Crystal; Symmetry; System; Method; Result
monoclinic CdHg2In3Sb3O3; Cm, monoclinic; -; DFT-PBEsol; heat of formation -0.31 eV per atom
tetragonal Al3BN2P2; P-4m2, tetragonal; at 4 GPa; PBE0-1/3; theoretical E_g 2.29 eV
orthorhombic AlB2N3; Imm2, orthorhombic; -1% uniaxial strain along [010]; optPBE-vdW; "strain energy E_s 1.379 meV atom⁻¹; tension-positive uniaxial stress -5.797 GPa"
fluorite-type CoSi2; Fm-3m; +1% biaxial strain in the (001) plane; DFT-HSE06; theoretical E_g 0.00 eV